- (110) TiMo$_2$ surface (space group I4/mmm), slab thickness = 6.6 Å: DFT-HSE06 (remark: doubtful: it includes the strain energy of another functional's geometry) specific surface energy 2.82 J m⁻²
- (110) ordered Mg$_{0.5}$Hg$_{0.5}$Te surface (space group I-42d), slab thickness = 9.1 Å: N12 specific surface energy 0.16 J m⁻²
- (110) Sc$_2$HfPd$_3$Ge$_3$ surface (space group Amm2), slab thickness = 7.3 Å: PET-MAD-S 1.6 (machine-learned potential) specific surface energy 1.96 J m⁻²
- (010) Ca$_2$PtAu surface (space group Amm2), slab thickness = 7.8 Å: DFT-PBEsol specific surface energy 0.94 J m⁻²
- ZrCo4Ge6 (space group I-42m), (001) surface, 8.5 Å film: N12 (remark: doubtful: it includes the strain energy of another functional's geometry) specific surface energy 1.53 J m⁻²
- (11-20) InAl$_3$As$_3$Sb surface (space group R3m), slab thickness = 4.2 Å: PET-OMAD-S (machine-learned potential) specific surface energy 0.55 J m⁻²
- Ti3WNi2 (space group P4/mmm), (110) surface, 8.7 Å film: DFT-r2SCAN specific surface energy 2.23 J m⁻²
- CoAgCu4 (space group P4mm), (110) surface, 3.7 Å film: DFT-HSE06 (remark: doubtful: it includes the strain energy of another functional's geometry) specific surface energy 1.28 J m⁻²
- BeAg2SnS4 (space group I-42m), (100) surface, 10.5 Å film: HISS (remark: doubtful: it includes the strain energy of another functional's geometry) specific surface energy 0.80 J m⁻²
- (100) CuInTe$_2$ surface (space group Pmn2$_1$), slab thickness = 4.4 Å: DFT-HSE06 (remark: doubtful: it includes the strain energy of another functional's geometry) specific surface energy 0.21 J m⁻²
- SrCo2Ga5 (space group Immm), (100) surface, 4.0 Å film: DFT-HSE06 (remark: doubtful: it includes the strain energy of another functional's geometry) specific surface energy 1.13 J m⁻²
- (110) Pt$_5$NiCu$_4$ surface (space group P4/mmm), slab thickness = 5.8 Å: MACE-MPA-0 (machine-learned potential) specific surface energy 1.73 J m⁻²